Simulation summary

Task: estimate the r²SCAN+D3(BJ) result for GeS2O8 in C2/m, No. 12.
Answer: lattice constant a 9.233 Å, lattice constant b 6.786 Å and lattice constant c 4.445 Å

Q: What does r²SCAN give for a 2D form of ordered AuBr0.5I0.5 in P4_2cm, No. 101 (1L) (remark: doubtful)?
A: The electron affinity is 2.93 eV.